DFT results

A surface Rh atom (bonded to 9 Rh, and to Cl of the adsorbate; level with the adsorbate-free surface's top heavy atom; one of 5 alike) beside reacted SiCl4 (split into Cl3Si (on Rh) and Cl (on Rh)) on bare Rh(111) surface (at a coverage of 1.01/nm²) was studied in r2SCAN on r2SCAN+rVV10 geometries (remark: other products may be lower), where its initial-state Bader charge of Rh (no core hole) equals 0.07 e, its Bader atomic charge q(Rh) in the core-hole final state, hole charge counted equals -0.05 e and its max–min spread in initial-state Rh 3d5/2 chemical shifts among like atoms equals 0.10 eV.